Computed values

compound	symmetry	case	theory	remark	result
Na5LiF6	P-3m1	neutral F vacancy (site 2 of 3), 36-atom cell, from the pure elements	GGA-PBE	doubtful	energy of formation 6.47 eV
AuBe5-type ZrNi₅	-	substitutional niobium on the zirconium site (Nb(Zr)), 1 out of 4	SevenNet-l3i5 (machine-learned potential)	-	substitution energy 0.96 eV
tetragonal tungsten disilicide	I4/mmm, tetragonal	(001)-oriented surface, film thickness 15.6 Å	AM05	doubtful: it includes the strain energy of another functional's geometry	surface energy per unit area 2.97 J m⁻²
TaSnS₂	P6₃/mmc, hexagonal	neutral oxygen in an interstitial position (Oᵢ), simulation box of 32 atoms	r2SCAN meta-GGA	-	maximum change in position of a host atom 0.371 Å
MoRu	P-6m2, hexagonal	(11-20)-oriented surface, film thickness 5.5 Å	GGA-PBE	-	work function 4.43 eV
InGa2As3	Cm	-	PBE0@PBE	-	computed widest band gap in the vicinity of the Fermi level 1.596 eV; computed energy gap between occupied and unoccupied states 1.596 eV
In₂GaAlN₄	Pm, monoclinic	-	GGA-PBE	doubtful	mean electronic dielectric constant ε∞ 6.882; directionally averaged long-wavelength refractive index 2.623
ordered InSe₀.₅S₀.₅	P3m1, trigonal	sheet, 1L nanosheet	GLLB-SC	-	hole effective mass (harmonic mean over directions) 4.440 mₑ
LiCoF4	P21/c	(010) surface, 7.2 Å film	PBE+U	not the ground state; doubtful	ionization potential (IP) 8.39 eV
Al₄In₄Sb₅As₃	P3m1, trigonal	substitutional mercury on the indium site (Hg(In)) (site 1 of 4), with 8.33% mercury	PBE+D3	-	computed energy gap between occupied and unoccupied states 0.000 eV
cesium lead trichloride	Amm2, orthorhombic	-	PBEsol+D3(BJ)	doubtful: it includes the strain energy of another functional's geometry	E_form -1.62 eV/atom
ruthenium aluminide	R-3m, rhombohedral	neutral aluminum vacancy (V(Al)), 32-atom simulation cell, +1% equibiaxial strain parallel to (111)	GGA-PBEsol	-	N(E) within ~0.4 eV of EF 0.857 states/eV per atom